Simulation summary

- bond-breaking step that turns adsorbed CH3CH(CH2)NC(CH3)N into adsorbed CH3C(N)NCH(CH2)CH2 plus hydrogen adatom on Al/Co-terminated CoAl(110): r2SCAN+rVV10//rev-vdW-DF2 (remark: not checked against measurements; the slab's lower magnetic state isn't used) ΔE_r (each adsorbed species calculated separately) -0.13 eV
- organosilicate glass (SiCOH) with CH3/Si = 1/3 (Si30C10O55H30 model), reaction Si-O + H2O → Si-OH + H-O of one molecule with one Si-O bond, local geometry of one 1.63 Å bond selected for low product-state energy: target Si linked to 3 O and 1 C, outgoing O to 2 Si with a bridging angle of 151°: r2SCAN on r2SCAN+rVV10 geometries (remark: the same calculation in r2SCAN+rVV10 missed its lab check on reaction energies; the glass is a bond-switching model) reaction energy relative to the gas-phase molecule and the pristine glass (negative = exothermic) -0.64 eV
- decomposition of adsorbed MoO(OH)F2 to adsorbed MoOF2 and adsorbed OH on the Mo(110) surface: RPBE//rev-vdW-DF2 (remark: this method puts whole depositions too far uphill) ΔE_r (each adsorbed species calculated separately) -0.24 eV
- vitreous HfAl2O5, reaction Al-O + NH3 → Al-NH2 + H-O of one molecule with one Al-O bond, average of 3 typical bonds: PBE0-D3(BJ) on r2SCAN+rVV10 geometries (remark: the same calculation in r2SCAN+rVV10 missed its lab check on reaction energies; a learned potential made the glass; the search is unsure in glasses with a metal; at some sites the attacked bond doesn't fully break) reaction energy relative to the gas-phase molecule and the pristine glass (negative = exothermic) 1.39 eV
- amorphous Al2O3 with 7.2 OH per nm², reaction O-H* + MoO2Cl2 → O-MoO2Cl* + HCl at a full inhibitor layer of pivalic acid (bound by tBuCOOH + OH* → C5H9O2* + H2O; 3.6 per nm²), 1.11 nm² cell: HSE06-D3(BJ)//r2SCAN+rVV10 (remark: not checked against measurements; one patch of a glass that a learned potential made; other bonds change too; the slab has a lower form) reaction energy to the fully separated products, referenced to the separated reactants 2.21 eV
- HCl(a) → Cl(a) + H(a) on the Ir(111) surface predosed with oxygen to a coverage of 5.8 atoms/nm², supercell area of 1.03 nm²: optB88-vdW//rev-vdW-DF2 (remark: not checked against measurements; an adsorbed state may be short-lived) ΔE_r (each adsorbed species calculated separately) -0.66 eV
- CH3C(C)CHC(C)CH2(a) → CH3C(C)CHC(C)CH(a) + H(a) on the Ru(0001) facet: rev-vdW-DF2 (remark: not checked against measurements) ΔE_r (each adsorbed species calculated separately) 0.22 eV
- surface reaction HCl(ads) → Cl(ads) + H(ads) on Al-terminated Al3Ti(110): optB88-vdW//rev-vdW-DF2 (remark: not checked against measurements) ΔE_r (each adsorbed species calculated separately) -1.36 eV
- HI* + O* → OH* + I* on Rh(111): rev-vdW-DF2 (remark: not checked against measurements) ΔE_r (each adsorbed species calculated separately) -1.74 eV
- amorphous HfO2 with 6.7 OH/nm², reaction HfCp2Me2 → Hf(C5H5)2Me* + Me* (HfCp2Me2 = bis(cyclopentadienyl)dimethylhafnium), surface cell area 1.19 nm²: ωB97M-V//r2SCAN+rVV10 (remark: not checked against measurements; one patch of a glass that a learned potential made) ΔE_rxn (separated reactants → adsorbed products) -1.15 eV
- hydrogenated amorphous silicon carbonitride (SiCN:H) with 21% H (modelled as Si46N32C26H28), reaction Si-H + HF → Si-F + H2 of one molecule with one Si-H bond, at one 1.49 Å bond picked for a low transition state, with the attacked Si bonded to 1 H, 1 N and 2 C, and the leaving H to 1 Si: rev-vdW-DF2 on r2SCAN+rVV10 geometries (remark: the same calculation in r2SCAN+rVV10 missed its lab check on reaction energies; the glass is a bond-switching model; other bonds change too; this glass's gap and easiest reactions may be those of defects) reaction energy ΔE (from the isolated molecule and bare glass, byproduct released as gas, negative if favorable) -1.50 eV
- reduced-density amorphous SiO2, reaction Si-O + HF → Si-F + H-O of one molecule with one Si-O bond, attack on the Si of an SiO4 unit at one 1.61 Å bond chosen for a low saddle point, leaving O shared by 2 Si with a bridging angle of 125°: r2SCAN on r2SCAN+rVV10 geometries (remark: the same calculation in r2SCAN+rVV10 missed its lab check on reaction energies; the glass is a bond-switching model) reaction energy relative to the gas-phase molecule and the pristine glass (negative = exothermic) -0.28 eV
- reaction Mo(N(CH3)2)3(NH)* → Mo(HN(CH3)2)(N(CH3)2)2N* on Mo/N-terminated β-Mo2N(001): rev-vdW-DF2 (remark: this method puts whole depositions too far uphill) ΔE_r (each adsorbed species calculated separately) 0.05 eV
- Si(100)-(2×1):H with one H per dimer atom, reaction MoCl5 → MoCl5* (in which the surface's Si-Si bond parts), surface cell area 1.18 nm²: r2SCAN+rVV10 (remark: not checked against measurements; other bonds change too) ΔE_rxn (separated reactants → adsorbed products) -0.41 eV
- β-Si3N4(0001) with surface group densities of 6.0 nm⁻² for NH2 and 6.0 nm⁻² for NH, etch step (*N)ZrF3 + HF(g) → *NH + ZrF4(g) (HF breaking the last Zr-N back bond; once the site has reacted with 2 HF; Zr in place of the reacting Si atom; the site also has a dative bond to *NH2), cell area 1.50 nm²: HSE06-D3(BJ)//r2SCAN+rVV10 with a ωB97M-V cluster correction (remark: not checked against measurements) E_rxn (non-interacting products minus non-interacting reactants) 0.52 eV, adsorbed product complex energy with respect to the isolated reactants -1.53 eV, desorption energy of the gas-phase product 2.05 eV
- Ni(CO)_ads → Ni_ads + CO_ads on Ni/Si-terminated NiSi(111): r2SCAN+rVV10//rev-vdW-DF2 (remark: this method puts whole depositions too far uphill) ΔE_r (each adsorbed species calculated separately) 0.97 eV
- native oxide of Co metal (wurtzite CoO(0001) model, 5.7 bridging OH groups per nm²), reaction Ru(EtCp)2 → C14H17Ru* + H* (by C-H scission; Ru(EtCp)2 = bis(ethylcyclopentadienyl)ruthenium) at a full inhibitor layer of aniline (bound by aniline + OH* → C6H6N* + H2O; 3.6 per nm²), surface cell area 1.40 nm²: r2SCAN+rVV10 (remark: not checked against measurements; other bonds change too) ΔE_rxn (separated reactants → adsorbed products) 0.49 eV
- CHCHCHCHCH* + O* -> CHCHCHCHC* + OH* on W (110): RPBE//rev-vdW-DF2 (remark: not checked against measurements) ΔE_r (each adsorbed species calculated separately) 0.61 eV
- dissociation step PH(a) → H(a) + P(a) on Ni2Si(100) (δ phase, Ni termination, b < a < c): r2SCAN+rVV10//rev-vdW-DF2 (remark: not checked against measurements; the surface itself rearranges) ΔE_r (each adsorbed species calculated separately) -0.34 eV
- the reaction Co(acac)* + H* → Co* + Hacac* on Co/Si-terminated CoSi(100), Hacac: acetylacetone (enol), acac: acetylacetonate: r2SCAN+rVV10//rev-vdW-DF2 (remark: this method puts whole depositions too far uphill; the energy of spin polarization is rev-vdW-DF2's; the slab's lower magnetic state isn't used) ΔE_r (each adsorbed species calculated separately) 0.99 eV
- reaction Ti(N(CH3)2)3(Cp)* + H* → Ti(N(CH3)2)3* + CpH* on Si-terminated C54-TiSi2(111): RPBE//rev-vdW-DF2 (remark: this method puts whole depositions too far uphill) ΔE_r (each adsorbed species calculated separately) 0.12 eV
- CaF2(111), ligand transfer F* + Al(CH3)3 → CH3* + AlF(CH3)2, which hands CH3 to a top Ca atom (originally bonded to 7 F), 1.52 nm² supercell: r2SCAN+rVV10 (remark: not checked against measurements; the ligand ends on another atom) energy of the separated products relative to the separated reactants 1.08 eV
- the reaction PF3* → PF2* + F* on Si-terminated hexagonal MoSi2(10-11): rev-vdW-DF2 (remark: not checked against measurements; the surface itself rearranges) ΔE_r (each adsorbed species calculated separately) -0.81 eV
- surface reaction Ir(PF3)4(a) → Ir(PF3)3(a) + PF3(a) over Si-terminated IrSi(011) (axes b < a < c): r2SCAN+rVV10//rev-vdW-DF2 (remark: this method puts whole depositions too far uphill) ΔE_r (each adsorbed species calculated separately) -2.02 eV
- clean AlAs(110) surface, reaction Sb (adatom) + As (top layer) → Sb (top layer) + As (adatom) (an adatom's exchange into the top layer), 1.36 nm² supercell: r2SCAN+rVV10 (remark: not checked against measurements) Δ_rE 0.59 eV
- the reaction SiHOC(CH3)(CHC(CH3)(O))* → acac* + SiH* on Ru/Si-terminated CsCl-type RuSi(110), acac: acetylacetonate: RPBE//rev-vdW-DF2 (remark: not checked against measurements) ΔE_r (each adsorbed species calculated separately) 0.42 eV
- the reaction TaCl* + H* → Ta* + HCl* on Al-terminated Al3Ta(110): rev-vdW-DF2 (remark: this method puts whole depositions too far uphill) ΔE_r (each adsorbed species calculated separately) 2.05 eV
- clean copper (111) surface, reaction Ta(NMe2)5 → C10H29N5Ta* + H* (by C-H scission; Ta(NMe2)5 = pentakis(dimethylamido)tantalum) at a full inhibitor layer of acetylacetone (enol) (bound by Hacac → C5H7O2* + ½ H2; 2.7 per nm²), less one molecule per cell,, surface cell area 1.48 nm²: optB88-vdW//r2SCAN+rVV10 (remark: not checked against measurements; a product has no bond to the surface, and might desorb; the inhibitors move aside, over an unknown barrier) ΔE_rxn (separated reactants → adsorbed products) -0.84 eV
- otherwise hydrogen-covered (0001) face of GaN subjected to −3.0% strain parallel to the surface, reaction CH3* + H* → CH4(g) (recombinative desorption) at two neighbouring top atoms (Ga-CH3 and Ga-H), 3/4 ML H, 0.99 nm² supercell: HSE06-D3(BJ)//r2SCAN+rVV10 (remark: not checked against measurements) E_rxn to fully separated products 2.27 eV, energy of reaction to the adsorbed products (desorption not included) 2.20 eV, desorption energy of the gaseous product 0.07 eV
- reaction AlCpCl* → AlCl* + (Cp)* on Al/Ni-terminated NiAl(110): optB88-vdW//rev-vdW-DF2 (remark: this method puts whole depositions too far uphill) ΔE_r (each adsorbed species calculated separately) 0.33 eV
- SiH2N(CH3)2(a) → N(CH3)2(a) + SiH2(a) at the Si-terminated Mo5Si3(110) surface: optB88-vdW//rev-vdW-DF2 (remark: not checked against measurements) ΔE_r (each adsorbed species calculated separately) -0.20 eV
- the reaction Ta(NH2)Br* + H* → Ta(NH2)* + HBr* on N-terminated ε-TaN(10-11): rev-vdW-DF2 (remark: this method puts whole depositions too far uphill) ΔE_r (each adsorbed species calculated separately) 2.87 eV